Crystal, Case, Method, Result
aqueous intermediate for Si-C bond scission in the low-k SiCOH cluster model Si(CH₃)(OH)₂-CH₃ by HF₂⁻, "3 further explicit waters, etchant at 1 mol/L, associative path; at this point: adduct", B3LYP-D4/C-PCM, distance between the central Si and the leaving C 1.878 Å; new Si–F bond length 1.768 Å; new bond–leaving group bond angle 94 degrees
intermediate of the gas-phase reaction Ru(EtCp)(dmpd) + Si(NH2)4 → Ru(EtCp)(NH2) + Si(NH2)3(CH(C(CH2)(CH3))2), "singlet, with both the old and the new bonds; second reactant: a molecular model of an amino group; surface modeled: silicon nitride; dmpd: 2,4-dimethylpentadienyl", ωB97X-D3(BJ), silicon–carbon distance for the bond that the reaction forms 1.92 Å; Mayer bond index of the Si-C bond that the reaction creates 0.95
the third intermediate in the aqueous cleavage of the Si-C bond of SiF3-C(SiH3)3 (a cluster model of SiC or SiCO) by HF2⁻, "3 further explicit waters, etchant at 1 mol/L, associative path; at this point: with the bond broken and a new group on the center", B3LYP-D4/C-PCM, distance between the central Si and the leaving C 5.566 Å
"second transition state in the aqueous cleavage of the Si-C bond of SiF3-C≡CH (a cluster model of a low-k film, as made or after a plasma) by acid hydrolysis with H3O⁺", "3 further explicit waters, etchant at 1 mol/L, associative path; at this point: Si-C breaks and H transfer", B3LYP-D4/C-PCM, distance between the central Si and the leaving C 2.081 Å; magnitude of the unstable-mode frequency 578 1/cm
the transition state of the gas-phase protolysis SiHI2CH3 + HI → SiHI3 + CH4, singlet path, ωB97X-D3(BJ), r(Si–C) for the bond being broken 2.13 Å; order of the breaking silicon-carbon bond from Mayer analysis 0.61; r(H–I) for the bond being broken 2.14 Å; order of the breaking hydrogen-iodine bond from Mayer analysis 0.32; d(Si–I) of the forming bond 2.93 Å; Mayer bond order of the forming Si-I bond 0.54
the second transition state in the aqueous cleavage of the Si-C bond of Si(OH)3-CH3 (a cluster model of a low-k organosilicate) by F⁻, "6 further explicit waters, etchant at 1 mol/L, associative path; at this point: Si-C breaks and H transfer", B3LYP-D4/C-PCM, distance between the central Si and the leaving C 2.453 Å; magnitude of the unstable-mode frequency 1324 1/cm
"third transition state in the aqueous cleavage of the Si-C bond of SiF3-CH2Cl (a cluster model of a low-k film, as made or after a plasma) by water", "3 further explicit waters, in pure water, associative path; at this point: Si-C breaks and H transfer", B3LYP-D4/C-PCM, distance between the central Si and the leaving C 2.312 Å; magnitude of the unstable-mode frequency 1284 1/cm
"first transition state in the aqueous cleavage of the Si-C bond of Si(OH)3-C6H5 (a cluster model of a low-k film, as made or after a plasma) by HF", "3 further explicit waters, etchant at 1 mol/L, direct path with no adduct; at this point: H transfer", B3LYP-D4/C-PCM, distance between the central Si and the leaving C 1.943 Å; magnitude of the unstable-mode frequency 465 1/cm
SiCl(CH₂CH₃)₂(CH₃) + Zn(C₂H₅)₂ → SiCl(CH₂CH₃)₃ + Zn(C₂H₅)(CH₃) (gas-phase ligand exchange), -, ωB97X-D3(BJ), length of the newly formed Si–C bond in the first product 1.87 Å; Mayer bond order of the new Si-C bond in the first product 1.10; q_Hirshfeld(Si) in product 1 0.37 e; distance between the newly bonded Zn and C atoms in the second product 1.94 Å; Mayer bond order of the second product's new zinc–carbon bond 1.01; net charge on Zn in the second product from Hirshfeld population analysis 0.48 e
second transition state in the aqueous cleavage of the Si-C bond of Si(OH)2F-CH2SiH3 (a cluster model of SiC or SiCO) by two HF, "3 further explicit waters, etchant at 1 mol/L, its parts already together, associative path; at this point: Si-F forms and 3 H transfers", B3LYP-D4/C-PCM, distance between the central Si and the leaving C 1.901 Å; magnitude of the unstable-mode frequency 209 1/cm; incipient Si–F bond length 2.165 Å; attack angle relative to the bond to the leaving group 85 degrees
aqueous intermediate for Si-C bond scission in the low-k SiCOH cluster model Si(OH)₃-CH₃ by OH⁻, "4 further explicit waters, etchant at 1 mol/L, associative path; at this point: adduct", B3LYP-D4/C-PCM, distance between the central Si and the leaving C 1.889 Å
the transition state of the gas-phase ligand exchange SiCl(CH2CH3)2(CH3) + Zn(C2H5)2 → SiCl(CH2CH3)3 + Zn(C2H5)(CH3), singlet path, ωB97X-D3(BJ), r(Si–C) for the bond being broken 2.24 Å; order of the breaking silicon-carbon bond from Mayer analysis 0.50; r(Zn–C) for the bond being broken 2.49 Å; order of the breaking zinc-carbon bond from Mayer analysis 0.14; d(Si–C) of the forming bond 1.99 Å; Mayer bond order of the forming Si-C bond 0.89
reactant complex of the gas-phase reaction CoCp(CO)2 + Si(OCH3)(OSiH3)3 → Co(CH3O)(CO)2 + Si(OSiH3)3(cyclo[CHCHCHCHCH]), singlet; second reactant: a molecular model of a methoxy group; surface modeled: silica, ωB97X-D3(BJ), silicon–carbon distance for the bond that the reaction forms 4.36 Å; Mayer bond index of the Si-C bond that the reaction creates 0.00